DFT results

LiBaSr₃B₃N₆ (space group R3̄m); PET-OMAD-S (machine-learned potential) (remark: doubtful: the cell and its end members may not have kept one structure); mixing energy relative to LiSr₄B₃N₆ and LiBa₄B₃N₆ in the Im3̄m structure -2.550 meV per atom